Calculations on the gas-phase reaction MoCl5 + Si(OH)(NH2)3 → Mo(OSi(NH2)3)Cl4 + HCl (second reactant: a molecular model of a silanol on nitride; surface modeled: silicon nitride) with transition-state theory with Eckart tunneling on PBE0-D3(BJ)//ωB97X-D3(BJ) (remark: not checked against measurements; overstated, as the saddle lies below the reactants) yield a log10 rate constant (cm3 molecule-1 s-1, 100 °C, high-P limit) of -13.4, a log10 rate constant (cm3 molecule-1 s-1, 200 °C, high-P limit) of -13.9, a log10 rate constant (cm3 molecule-1 s-1, 300 °C, high-P limit) of -14.2 and a log10 rate constant (cm3 molecule-1 s-1, 400 °C, high-P limit) of -14.4.
With transition-state theory with Eckart tunneling on CCSD(T)//ωB97X-D3(BJ), we obtain for gas-phase H2O activation by MoCl4 through oxidative addition to yield MoH(OH)Cl4 (remark: the same calculation in ωB97M-V missed its lab check on rates; needs a change of spin, so may be far slower; may be far slower at low pressure; its basis overbinds saddles with such heavy atoms, so the barrier is probably too low) a log10 of the HPL rate coefficient (cm³ molecule⁻¹ s⁻¹) on the singlet PES at 100 °C of -41.0, a log10 of the HPL rate coefficient (cm³ molecule⁻¹ s⁻¹) on the singlet PES at 200 °C of -35.2, a log10 of the HPL rate coefficient (cm³ molecule⁻¹ s⁻¹) on the singlet PES at 300 °C of -31.4 and a log10 of the HPL rate coefficient (cm³ molecule⁻¹ s⁻¹) on the singlet PES at 400 °C of -28.6.
Calculations on the bimolecular gas-phase exchange GeCl4 + Al(CH3)3 → GeCl3CH3 + Al(CH3)2Cl with transition-state theory with Eckart tunneling on CCSD(T)//ωB97X-D3(BJ) (remark: not checked against measurements; its basis overbinds saddles with such heavy atoms, so the barrier is probably too low) yield a log10 rate constant (cm3 molecule-1 s-1, 100 °C, high-P limit) of -23.1, a log10 rate constant (cm3 molecule-1 s-1, 200 °C, high-P limit) of -21.4, a log10 rate constant (cm3 molecule-1 s-1, 300 °C, high-P limit) of -20.2 and a log10 rate constant (cm3 molecule-1 s-1, 400 °C, high-P limit) of -19.3.
With transition-state theory with Eckart tunneling on PBE0-D3(BJ)//ωB97X-D3(BJ), we obtain for the gas-phase silylation MoH2Cp2 + SiH4 → MoH2(SiH3)Cp + CpH (remark: not checked against measurements; part of the path wasn't followed, so the barrier may be higher; needs a change of spin, so may be far slower) a log10 of the HPL rate coefficient (cm³ molecule⁻¹ s⁻¹) on the singlet PES at 100 °C of -40.3, a log10 of the HPL rate coefficient (cm³ molecule⁻¹ s⁻¹) on the singlet PES at 200 °C of -32.9, a log10 of the HPL rate coefficient (cm³ molecule⁻¹ s⁻¹) on the singlet PES at 300 °C of -28.1 and a log10 of the HPL rate coefficient (cm³ molecule⁻¹ s⁻¹) on the singlet PES at 400 °C of -25.1.
With transition-state theory with Eckart tunneling on r2SCAN-D4//ωB97X-D3(BJ), we obtain for the gas-phase formation of Ni(CH2CHCH2)(SiH3) and SiH3CH2CHCH2 from Ni(CH2CHCH2)2 and Si2H6 by silylation (remark: not checked against measurements; overstated, as the saddle lies below the reactants) a log10 rate constant (cm3 molecule-1 s-1, 100 °C, high-P limit) of -23.5, a log10 rate constant (cm3 molecule-1 s-1, 200 °C, high-P limit) of -20.0, a log10 rate constant (cm3 molecule-1 s-1, 300 °C, high-P limit) of -17.7 and a log10 rate constant (cm3 molecule-1 s-1, 400 °C, high-P limit) of -16.1.
Calculations on the gas-phase ligand exchange Mo(N(CH3)2)4 + BH3 → MoH(N(CH3)2)3 + BH2N(CH3)2 with transition-state theory with Eckart tunneling on PBE0-D3(BJ)//ωB97X-D3(BJ) (remark: not checked against measurements; in ωB97M-V at 300 °C it's limited by collisions, so only an upper bound; needs a change of spin, so may be far slower; overstated, as the saddle lies below the reactants) yield a log10 of the HPL rate coefficient (cm³ molecule⁻¹ s⁻¹) on the singlet PES at 100 °C of -9.2, a log10 of the HPL rate coefficient (cm³ molecule⁻¹ s⁻¹) on the singlet PES at 200 °C of -9.2, a log10 of the HPL rate coefficient (cm³ molecule⁻¹ s⁻¹) on the singlet PES at 300 °C of -9.1 and a log10 of the HPL rate coefficient (cm³ molecule⁻¹ s⁻¹) on the singlet PES at 400 °C of -9.1.
With transition-state theory with Eckart tunneling on PBE0-D3(BJ)//ωB97X-D3(BJ), we obtain for the gas-phase protolysis RhCp(CO)2 + N2H4 → Rh(NH2NH)(CO)2 + CpH (remark: the same calculation in ωB97M-V missed its lab check on rates) a log10 rate constant (cm3 molecule-1 s-1, 100 °C, high-P limit) of -31.0, a log10 rate constant (cm3 molecule-1 s-1, 200 °C, high-P limit) of -27.5, a log10 rate constant (cm3 molecule-1 s-1, 300 °C, high-P limit) of -25.2 and a log10 rate constant (cm3 molecule-1 s-1, 400 °C, high-P limit) of -23.6.
With transition-state theory with Eckart tunneling on PBE0-D3(BJ)//ωB97X-D3(BJ), we obtain for the gas-phase reaction CH3C(O)OH + Si(OH)(OSiH3)3 → H2O + Si(OSiH3)3(OC(O)(CH3)) (second reactant: a molecular model of a lone silanol; surface modeled: silica) (remark: not checked against measurements) a log10 rate constant (cm3 molecule-1 s-1, 100 °C, high-P limit) of -21.6, a log10 rate constant (cm3 molecule-1 s-1, 200 °C, high-P limit) of -20.7, a log10 rate constant (cm3 molecule-1 s-1, 300 °C, high-P limit) of -20.1 and a log10 rate constant (cm3 molecule-1 s-1, 400 °C, high-P limit) of -19.6.
With transition-state theory with Eckart tunneling on PW6B95-D3(BJ)//ωB97X-D3(BJ), we obtain for the gas-phase reaction Mo(CO)5 + SiF(OH)(OSiH3)2 → MoH(OSiF(OSiH3)2)(CO)5 (second reactant: a molecular model of a silanol beside a fluoride; surface modeled: silica) (remark: not checked against measurements) a log10 rate constant (cm3 molecule-1 s-1, 100 °C, high-P limit) of -26.4, a log10 rate constant (cm3 molecule-1 s-1, 200 °C, high-P limit) of -24.4, a log10 rate constant (cm3 molecule-1 s-1, 300 °C, high-P limit) of -23.0 and a log10 rate constant (cm3 molecule-1 s-1, 400 °C, high-P limit) of -22.1.
Calculations on the gas-phase abstraction Ru(dmpd)2 + OH → Ru(CH3C(CH2)CHC(CH2)CH2)(dmpd) + H2O (dmpd: 2,4-dimethylpentadienyl) with transition-state theory with Eckart tunneling on PBE0-D3(BJ)//ωB97X-D3(BJ) (remark: not checked against measurements; overstated, as the saddle lies below the reactants) yield a log10 rate constant (cm3 molecule-1 s-1, 100 °C, high-P limit) of -9.6, a log10 rate constant (cm3 molecule-1 s-1, 200 °C, high-P limit) of -10.2, a log10 rate constant (cm3 molecule-1 s-1, 300 °C, high-P limit) of -10.6 and a log10 rate constant (cm3 molecule-1 s-1, 400 °C, high-P limit) of -10.8.
With transition-state theory with Eckart tunneling on PW6B95-D3(BJ)//ωB97X-D3(BJ), we obtain for the gas-phase reaction MoOF4 + Si(NH2)(OSiH3)3 → Mo(NHSi(OSiH3)3)(OH)F4 (second reactant: a molecular model of an amino group on oxide; surface modeled: silicon oxynitride) (remark: not checked against measurements) a log10 rate constant (cm3 molecule-1 s-1, 100 °C, high-P limit) of -34.5, a log10 rate constant (cm3 molecule-1 s-1, 200 °C, high-P limit) of -30.9, a log10 rate constant (cm3 molecule-1 s-1, 300 °C, high-P limit) of -28.5 and a log10 rate constant (cm3 molecule-1 s-1, 400 °C, high-P limit) of -26.7.
With transition-state theory with Eckart tunneling on CCSD(T)//ωB97X-D3(BJ), we obtain for the gas-phase formation of Cu(SiH3) and HCl from CuCl and SiH4 by silylation (remark: not checked against measurements; its basis overbinds saddles with such heavy atoms, so the barrier is probably too low) a log10 rate constant (cm3 molecule-1 s-1, 100 °C, high-P limit) of -23.3, a log10 rate constant (cm3 molecule-1 s-1, 200 °C, high-P limit) of -20.8, a log10 rate constant (cm3 molecule-1 s-1, 300 °C, high-P limit) of -19.2 and a log10 rate constant (cm3 molecule-1 s-1, 400 °C, high-P limit) of -18.0.
Calculations on the gas-phase protolysis MoH2Cp2 + HI → MoHCp2I + H2 with transition-state theory with Eckart tunneling on PBE0-D3(BJ)//ωB97X-D3(BJ) (remark: the same calculation in ωB97M-V missed its lab check on rates) yield a log10 rate constant (cm3 molecule-1 s-1, 100 °C, high-P limit) of -22.6, a log10 rate constant (cm3 molecule-1 s-1, 200 °C, high-P limit) of -20.6, a log10 rate constant (cm3 molecule-1 s-1, 300 °C, high-P limit) of -19.2 and a log10 rate constant (cm3 molecule-1 s-1, 400 °C, high-P limit) of -18.2.
With transition-state theory with Eckart tunneling on PBE0-D3(BJ)//ωB97X-D3(BJ) (ωB97X-V for some structures), we obtain for the gas-phase reaction MoOCl4 + Si(OH)(OSiH3)3 → Mo(OSi(OSiH3)3)(OH)Cl4 (second reactant: a molecular model of a lone silanol; surface modeled: silica) (remark: not checked against measurements) a log10 rate constant (cm3 molecule-1 s-1, 100 °C, high-P limit) of -27.7, a log10 rate constant (cm3 molecule-1 s-1, 200 °C, high-P limit) of -25.4, a log10 rate constant (cm3 molecule-1 s-1, 300 °C, high-P limit) of -23.9 and a log10 rate constant (cm3 molecule-1 s-1, 400 °C, high-P limit) of -22.9.
Calculations on the gas-phase ligand exchange Ti(N(CH3)2)4 + SiH2Cl2 → Ti(N(CH3)2)3Cl + SiH2ClN(CH3)2 with transition-state theory with Eckart tunneling on r2SCAN-D4//ωB97X-D3(BJ) (remark: not checked against measurements; overstated, as the saddle lies below the reactants) yield a log10 rate constant (cm3 molecule-1 s-1, 100 °C, high-P limit) of -18.6, a log10 rate constant (cm3 molecule-1 s-1, 200 °C, high-P limit) of -18.2, a log10 rate constant (cm3 molecule-1 s-1, 300 °C, high-P limit) of -17.9 and a log10 rate constant (cm3 molecule-1 s-1, 400 °C, high-P limit) of -17.7.
With transition-state theory with Eckart tunneling on r2SCAN-D4//ωB97X-D3(BJ), we obtain for the gas-phase ligand exchange Ir(acac)(CO)2 + SiH(CH3)3 → IrH(CO)2 + Si(CH3)3(OC(CH3)(CHC(CH3)(O))) (acac: acetylacetonate) (remark: not checked against measurements) a log10 rate constant (cm3 molecule-1 s-1, 100 °C, high-P limit) of -29.7, a log10 rate constant (cm3 molecule-1 s-1, 200 °C, high-P limit) of -26.7, a log10 rate constant (cm3 molecule-1 s-1, 300 °C, high-P limit) of -24.7 and a log10 rate constant (cm3 molecule-1 s-1, 400 °C, high-P limit) of -23.3.
With transition-state theory with Eckart tunneling on ωB97M-V//ωB97X-D3(BJ), we obtain for the gas-phase reaction Hf(CH3)2Cp2 + cyclo[NHSiH2NHSiH2] → Hf(NHSiH2NHSiH2(cyclo[CHCHCHCHCH]))(CH3)2Cp (second reactant: a molecular model of a silazane ring of two Si; surface modeled: silicon nitride) (remark: not checked against measurements; another of the model's groups binds in the highest saddle, which may lie too low; a structure keeps a stray imaginary mode; part of the path wasn't followed, so the barrier may be higher) a log10 rate constant (cm3 molecule-1 s-1, 100 °C, high-P limit) of -29.3, a log10 rate constant (cm3 molecule-1 s-1, 200 °C, high-P limit) of -26.6, a log10 rate constant (cm3 molecule-1 s-1, 300 °C, high-P limit) of -24.8 and a log10 rate constant (cm3 molecule-1 s-1, 400 °C, high-P limit) of -23.5.
Calculations on the formation of MoO(BCl2O)Cl3 from MoO2Cl2 and BCl3 via gas-phase addition with transition-state theory with Eckart tunneling on PBE0-D3(BJ)//ωB97X-D3(BJ) (remark: not checked against measurements; part of the path wasn't followed, so the barrier may be higher; may be far slower at low pressure) yield a log10 rate constant (cm3 molecule-1 s-1, 100 °C, high-P limit) of -15.4, a log10 rate constant (cm3 molecule-1 s-1, 200 °C, high-P limit) of -15.4, a log10 rate constant (cm3 molecule-1 s-1, 300 °C, high-P limit) of -15.3 and a log10 rate constant (cm3 molecule-1 s-1, 400 °C, high-P limit) of -15.3.
With transition-state theory with Eckart tunneling on PBE0-D3(BJ)//ωB97X-D3(BJ), we obtain for the gas-phase protolysis Ru(EtCp)(dmpd) + HI → Ru(EtCp)I + Hdmpd (Hdmpd: 2,4-dimethyl-1,3-pentadiene, dmpd: 2,4-dimethylpentadienyl) (remark: the same calculation in ωB97M-V missed its lab check on rates; a far lower saddle may exist) a log10 rate constant (cm3 molecule-1 s-1, 100 °C, high-P limit) of -16.8, a log10 rate constant (cm3 molecule-1 s-1, 200 °C, high-P limit) of -15.2, a log10 rate constant (cm3 molecule-1 s-1, 300 °C, high-P limit) of -15.0 and a log10 rate constant (cm3 molecule-1 s-1, 400 °C, high-P limit) of -14.8.
Calculations on the gas-phase formation of Sc(SiH3)Cl2 and SiH3Cl from ScCl3 and Si2H6 by silylation with transition-state theory with Eckart tunneling on CCSD(T)//ωB97X-D3(BJ) (remark: not checked against measurements; its basis overbinds saddles with such heavy atoms, so the barrier is probably too low) yield a log10 rate constant (cm3 molecule-1 s-1, 100 °C, high-P limit) of -28.4, a log10 rate constant (cm3 molecule-1 s-1, 200 °C, high-P limit) of -25.3, a log10 rate constant (cm3 molecule-1 s-1, 300 °C, high-P limit) of -23.4 and a log10 rate constant (cm3 molecule-1 s-1, 400 °C, high-P limit) of -22.0.
Calculations on the insertion channel of the gas-phase SiCl2 + TiCl4 reaction leading to Ti(SiCl3)Cl3 with transition-state theory with Eckart tunneling on ωB97M-V//ωB97X-D3(BJ) (remark: this method missed its lab check on rates; a lower saddle may exist; overstated, as the saddle lies below the reactants; may be far slower at low pressure) yield a log10 rate constant (cm3 molecule-1 s-1, 100 °C, high-P limit) of -13.0, a log10 rate constant (cm3 molecule-1 s-1, 200 °C, high-P limit) of -13.2, a log10 rate constant (cm3 molecule-1 s-1, 300 °C, high-P limit) of -13.4 and a log10 rate constant (cm3 molecule-1 s-1, 400 °C, high-P limit) of -13.5.
With transition-state theory with Eckart tunneling on ωB97M-V//ωB97X-D3(BJ), we obtain for gas-phase CH3OH activation by PtCl2(CO)2 through oxidative addition to yield PtH(CH3O)Cl2(CO)2 (remark: this method missed its lab check on rates; may be far slower at low pressure) a log10 rate constant (cm3 molecule-1 s-1, 100 °C, high-P limit) of -51.1, a log10 rate constant (cm3 molecule-1 s-1, 200 °C, high-P limit) of -43.4, a log10 rate constant (cm3 molecule-1 s-1, 300 °C, high-P limit) of -38.3 and a log10 rate constant (cm3 molecule-1 s-1, 400 °C, high-P limit) of -34.7.
With transition-state theory with Eckart tunneling on PW6B95-D3(BJ)//ωB97X-D3(BJ), we obtain for the gas-phase formation of GeCl3SiHCl2 and HCl from GeCl4 and SiH2Cl2 by silylation (remark: not checked against measurements) a log10 rate constant (cm3 molecule-1 s-1, 100 °C, high-P limit) of -47.3, a log10 rate constant (cm3 molecule-1 s-1, 200 °C, high-P limit) of -40.3, a log10 rate constant (cm3 molecule-1 s-1, 300 °C, high-P limit) of -35.7 and a log10 rate constant (cm3 molecule-1 s-1, 400 °C, high-P limit) of -32.4.
With transition-state theory with Eckart tunneling on r2SCAN-D4//ωB97X-D3(BJ), we obtain for the protonolysis reaction SiH2Cl2(g) + CH3CH(CH3)OH(g) → SiHCl2OCH(CH3)2(g) + H2(g) (remark: the same calculation in ωB97M-V missed its lab check on rates) a log10 rate constant (cm3 molecule-1 s-1, 100 °C, high-P limit) of -27.6, a log10 rate constant (cm3 molecule-1 s-1, 200 °C, high-P limit) of -25.1, a log10 rate constant (cm3 molecule-1 s-1, 300 °C, high-P limit) of -23.4 and a log10 rate constant (cm3 molecule-1 s-1, 400 °C, high-P limit) of -22.2.
With transition-state theory with Eckart tunneling on r2SCAN-D4//ωB97X-D3(BJ) (ωB97X-V for some structures), we obtain for the gas-phase reaction RuO4 + Si(NH2)(OSiH3)3 → RuO3(OSi(OSiH3)3)(NH2) (second reactant: a molecular model of an amino group on oxide; surface modeled: silicon oxynitride) (remark: not checked against measurements; one step's saddle wasn't found in DFT) a log10 rate constant (cm3 molecule-1 s-1, 100 °C, high-P limit) of -26.2, a log10 rate constant (cm3 molecule-1 s-1, 200 °C, high-P limit) of -24.1, a log10 rate constant (cm3 molecule-1 s-1, 300 °C, high-P limit) of -22.7 and a log10 rate constant (cm3 molecule-1 s-1, 400 °C, high-P limit) of -21.7.
With transition-state theory with Eckart tunneling on PW6B95-D3(BJ)//ωB97X-D3(BJ), we obtain for the gas-phase oxidative addition Pt(CH2CHCH2)2 + H2 → PtH2(CH2CHCH2)2 (remark: the same calculation in ωB97M-V missed its lab check on rates; may be far slower at low pressure) a log10 rate constant (cm3 molecule-1 s-1, 100 °C, high-P limit) of -24.5, a log10 rate constant (cm3 molecule-1 s-1, 200 °C, high-P limit) of -21.8, a log10 rate constant (cm3 molecule-1 s-1, 300 °C, high-P limit) of -20.0 and a log10 rate constant (cm3 molecule-1 s-1, 400 °C, high-P limit) of -18.8.
Calculations on the gas-phase protolysis Ni(CH2CHCH2)Cp + HI → NiCpI + CH3CHCH2 with transition-state theory with Eckart tunneling on r2SCAN-D4//ωB97X-D3(BJ) (remark: the same calculation in ωB97M-V missed its lab check on rates; needs a change of spin, so may be far slower) yield a log10(k_∞/cm³ molecule⁻¹ s⁻¹) at 100 °C on the triplet surface of -23.7, a log10(k_∞/cm³ molecule⁻¹ s⁻¹) at 200 °C on the triplet surface of -21.1, a log10(k_∞/cm³ molecule⁻¹ s⁻¹) at 300 °C on the triplet surface of -19.3 and a log10(k_∞/cm³ molecule⁻¹ s⁻¹) at 400 °C on the triplet surface of -18.1.
With transition-state theory with Eckart tunneling on ωB97M-V//ωB97X-D3(BJ), we obtain for the protonolysis reaction MoO2Br2(g) + CH3OH(g) → MoO2(CH3O)Br(g) + HBr(g) (remark: this method missed its lab check on rates) a log10 rate constant (cm3 molecule-1 s-1, 100 °C, high-P limit) of -19.1, a log10 rate constant (cm3 molecule-1 s-1, 200 °C, high-P limit) of -18.1, a log10 rate constant (cm3 molecule-1 s-1, 300 °C, high-P limit) of -17.4 and a log10 rate constant (cm3 molecule-1 s-1, 400 °C, high-P limit) of -16.9.
Calculations on the gas-phase reaction HN(CH3)2 + Si(NH2)(OSiH3)3 → NH3 + Si(OSiH3)3(N(CH3)2) (second reactant: a molecular model of an amino group on oxide; surface modeled: silicon oxynitride) with transition-state theory with Eckart tunneling on r2SCAN-D4//ωB97X-D3(BJ) (remark: not checked against measurements; part of the path wasn't followed, so the barrier may be higher) yield a log10 rate constant (cm3 molecule-1 s-1, 100 °C, high-P limit) of -28.1, a log10 rate constant (cm3 molecule-1 s-1, 200 °C, high-P limit) of -25.8, a log10 rate constant (cm3 molecule-1 s-1, 300 °C, high-P limit) of -24.2 and a log10 rate constant (cm3 molecule-1 s-1, 400 °C, high-P limit) of -23.0.
With transition-state theory with Eckart tunneling on ωB97M-V//ωB97X-D3(BJ), we obtain for the gas-phase ligand exchange Rh(C2H4)2(acac) + Al(CH3)3 → Rh(C2H4)2(CH3) + Al(acac)(CH3)2 (acac: acetylacetonate) (remark: not checked against measurements; one step's saddle wasn't found in DFT; a far lower saddle may exist; overstated, as the saddle lies below the reactants) a log10 rate constant (cm3 molecule-1 s-1, 100 °C, high-P limit) of -9.5, a log10 rate constant (cm3 molecule-1 s-1, 200 °C, high-P limit) of -9.5, a log10 rate constant (cm3 molecule-1 s-1, 300 °C, high-P limit) of -9.9 and a log10 rate constant (cm3 molecule-1 s-1, 400 °C, high-P limit) of -10.6.
Calculations on the gas-phase reaction Al(CH3CH(CH3)O)(CH3)2 + Si(OH)(OSiH3)3 → Al(OSi(OSiH3)3)(CH3CH(CH3)O)(CH3) + CH4 (second reactant: a molecular model of a lone silanol; surface modeled: silica) with transition-state theory with Eckart tunneling on PW6B95-D3(BJ)//ωB97X-D3(BJ) (remark: not checked against measurements; overstated, as the saddle lies below the reactants) yield a log10 rate constant (cm3 molecule-1 s-1, 100 °C, high-P limit) of -13.2, a log10 rate constant (cm3 molecule-1 s-1, 200 °C, high-P limit) of -14.4, a log10 rate constant (cm3 molecule-1 s-1, 300 °C, high-P limit) of -15.1 and a log10 rate constant (cm3 molecule-1 s-1, 400 °C, high-P limit) of -15.5.
With transition-state theory with Eckart tunneling on PW6B95-D3(BJ)//ωB97X-D3(BJ), we obtain for the gas-phase protolysis Cu(acac)2 + HCOOH → Cu(HCOO)(acac) + Hacac (Hacac: acetylacetone (enol), acac: acetylacetonate) (remark: the same calculation in ωB97M-V missed its lab check on rates; overstated, as the saddle lies below the reactants) a log10 rate constant (cm3 molecule-1 s-1, 100 °C, high-P limit) of -15.2, a log10 rate constant (cm3 molecule-1 s-1, 200 °C, high-P limit) of -15.1, a log10 rate constant (cm3 molecule-1 s-1, 300 °C, high-P limit) of -15.0 and a log10 rate constant (cm3 molecule-1 s-1, 400 °C, high-P limit) of -14.9.